Simulation summary

Q: What does DFT-PBEsol give for Al5PAs4 [Imm2]?
A: The volume is 22.4 Å³/atom.

Q: What does SevenNet-0 (machine-learned potential) give for U4Co3PtSn2 [Amm2]?
A: The volume is 19.3 Å³/atom.

Q: What does OFR2 give for IrCoRhAl4 [Amm2]?
A: The volume is 14.0 Å³/atom.

Q: What does PET-MAD-S 1.6 (machine-learned potential) give for ScPd5Ge2 [Immm]?
A: The volume is 16.6 Å³/atom.

Task: estimate the r2SCAN+rVV10 result for Pd3InSn [C2/m].
Answer: volume 16.9 Å³/atom

Task: estimate the hybrid DFT (HSE06) result for Ti2Cu3Ga [P2/m] (remark: doubtful).
Answer: volume 14.3 Å³/atom

Task: estimate the SevenNet-l3i5 (machine-learned potential) result for Li2Sc2Ti3RuO12 [P1].
Answer: volume 10.5 Å³/atom

Task: estimate the DFT-PBEsol result for Sr3VPO8 [R3m].
Answer: volume 13.2 Å³/atom

Task: estimate the DFT (r2SCAN) result for Au3CuGa2 [Pmmn].
Answer: volume 16.3 Å³/atom

Q: What does hybrid DFT (HSE06) give for SnCd2HgS4 [I-4]?
A: The volume is 27.6 Å³/atom.

Task: estimate the DFT-PBEsol result for InGa4AlN6 [P3].
Answer: volume 11.8 Å³/atom

Q: What does DFT (r2SCAN) give for TiWRu3CoNi2 [P-4m2]?
A: The volume is 12.8 Å³/atom.

Q: What does SevenNet-l3i5 (machine-learned potential) give for InGa2BAs4 [R3m]?
A: The volume is 22.5 Å³/atom.

Task: estimate the DFT-PBEsol result for Zr5CN4 [Immm].
Answer: volume 12.0 Å³/atom

Q: What does DFT-PBEsol give for GaAl3As3Bi [R3m]?
A: The volume is 24.8 Å³/atom.

Task: estimate the DFT-PBEsol result for InAuSb2 [P3m1].
Answer: volume 30.9 Å³/atom